Calculated properties

crystal & system & functional & remark & (+2/0) charge transition level above the VBM at -1.5% hydrostatic volume change [eV] & (+2/0) charge transition level above the VBM at +1.5% hydrostatic volume change [eV] & Fermi level above E$_V$ at which the stable charge state changes between +2 and 0, with +2% biaxial strain in the (001) plane [eV] & ε(+2/0) − E$_{VBM}$ under [100] uniaxial stress at -1% strain [eV] & ε(+2/0) − E$_{VBM}$ under [100] uniaxial stress at +1% strain [eV] \\
\hline
m-ZrO$_2$ & La-Cl pair (LaZr–ClO), lowest-energy structure taken separately for each charge & HSE & its two charges lie on unlike sites or axes; not checked against measurements & 0.723 & 0.793 & 0.632 & 0.744 & 0.768 \\